First-principles data

Q: What does BEEF-vdW give for ordered MgPtAl0.5Ga0.5 (P-3m1, no. 164) (superlattice, 2/2 stacking)?
A: The E_f is -0.72 eV per atom.

Task: estimate the TM result for FeMoTa2 (P4/mmm, no. 123) (remark: doubtful: it includes the strain energy of another functional's geometry).
Answer: E_f -0.14 eV per atom